Computed values

crystal; case; theory; result
Si(100)-(2×1), with one F on each dimer atom; etch step (*Si)2(*SiF)SiF + NH3(g) → (*Si)2(*SiF)Si(NH2) + HF(g) (NH3 replacing F), 1.18 nm² cell; r2SCAN+rVV10; d(Si–N) of the new bond in the product 1.71 Å
α-cristobalite SiO₂(101) with 4.9 Q3 silanols (single Si-OH) per nm²; "reaction O-Si(SiCl3)Cl2* + NH3 → O-Si(SiCl3)Cl(NH2)* + HCl (co-reactant's ligand exchange; following O-H* + Si2Cl6 → O-Si(SiCl3)Cl2* + HCl; the grafted Si is bonded to one O of the surface; SiCl3 = trichlorosilyl), 1.63 nm² simulation cell"; r2SCAN+rVV10; "d(Si-N) of the new bond, product 1.72 Å; d(H-O) of the new bond, product 0.99 Å"
β-Si3N4(0001) with 6.0 NH2 and 6.0 NH per nm²; reaction N-H* + SiMe3(NC4H8) → N-SiMe3* + pyrrolidine (first ligand exchange), 1.50 nm² cell; r2SCAN+rVV10; d(Si-N) of the new bond, product 1.72 Å